| Crystal | Space group | System | Theory | Remark | Result | experiment |
|---|---|---|---|---|---|---|
| Tl₃GaTe₄ | I4̄2m | - | r2SCAN+rVV10 | - | magnetic moment per atom 0.0 μB/atom | - |
| LaNi₄Rh(010) | Cmmm | - | DFT (r2SCAN) | - | γ_surf 1.7 J/m^2 | - |
| tetragonal terbium pyrogermanate | - | - | r2SCAN+rVV10 | - | bulk elastic modulus 153 GPa | - |
| CoAlO3 | R3c | - | DFT (r2SCAN) | - | average volume per atom 8 Å³/atom | - |
| LaAcAl₂O₆ | Fm3̄m | - | DFT (r2SCAN) | - | bulk elastic modulus 207 GPa | - |
| AgV₂O₆ | Pbcn | - | r2SCAN+U | - | magnetic moment per atom 0.0 μB/atom | - |
| chalcopyrite copper indium sulfide | - | - | DFT (r2SCAN) | - | high-frequency dielectric constant ε∞ (r2SCAN) 9.04 | electronic permittivity 6.3 (chalcopyrite, from refractive index squared) |
| chalcopyrite-ordered InGaAs₂ | - | - | r2SCAN+rVV10 | - | density 5.52 g/cm³; energy relative to competing phases 8 meV atom⁻¹; cohesive energy per atom 3.34 eV atom⁻¹ | - |
| pyrochlore lanthanum hafnate | Fd3̄m | - | PBEsol, at the ground state's structure | - | predicted Ce³⁺ 5d level position below the host CBM 0.58 eV | - |
| zinc-blende beryllium selenide | F4̄3m | - | HSE06 with spin-orbit coupling where it matters, averaged at 300 K, over all directions | - | average hole effective mass (HSE06) 0.54 m_e | - |
| Cd₅In₂Sn₅O₁₈ | P2₁/m | - | DFT (r2SCAN) | - | average volume per atom 12 Å³/atom | - |
| Re₃CoSi₄ | R3 | - | DFT (r2SCAN) | - | formation enthalpy -0.3 eV atom⁻¹ | - |
| CuSc₃O₆ | Ia3̄ | neutral oxygen vacancy defect (Vac(O)), at the O-rich extreme | DFT (r2SCAN) | - | energy of formation 1.8 eV | - |
| NaLiMgSiTe4 | Pc | - | the study of doping limits (r2SCAN, against HSE06's band edges) | - | p-type Fermi-level pinning energy above the valence-band maximum 0.65 eV; n-type doping limit (E_CBM − EF) 1.02 eV; lesser of the p-type doping limit above EV and the n-type doping limit below EC 0.65 eV | - |
| Sc₁₂ReCo₂Si₂Sb | Immm | - | DFT (r2SCAN) | - | average volume per atom 20 Å³/atom | - |
| CoGa₄ | R3̄m | - | DFT (r2SCAN) | - | magnetic moment per atom 0.0 μB/atom | - |
| Zr₄TlC₃Sb | R3m | - | DFT (r2SCAN) | - | formation enthalpy -0.8 eV atom⁻¹ | - |
| Y₅Pt₃ | P6₃/mcm | - | DFT (r2SCAN) | - | average volume per atom 24 Å³/atom | - |
| CsSiAsTe(111) | P4̄3m | - | DFT (r2SCAN) | - | γ_surf 0.1 J/m^2 | - |
| TlInCl₂(111) | P2₁3 | - | r2SCAN+rVV10 | - | γ_surf 0.3 J/m^2 | - |
| KNbTe₂ | P6₃/mmc | - | hybrid DFT (HSE06) | - | calculated band-gap energy 1.0 eV | - |
| NaSr₃LaTi₅O₁₅ | I4̄2m | - | r2SCAN (on a learned potential's structures, which DFT didn't relax again where its forces were small, with any size correction from that potential's own relaxations) | - | activation barrier for interstitial hydrogen migration in three dimensions 0.81 eV | - |
| Bi₃B₄Br₅(213̄1) | R3 | - | r2SCAN+rVV10 | perhaps lowered by a distortion | γ_surf 0.3 J/m^2 | - |
| LiGdAg₁₅Al₇B₈O₃₂ | P1 | - | DFT (r2SCAN) | the magnetic order is undecided | magnetic moment per atom 0.1 μB/atom | - |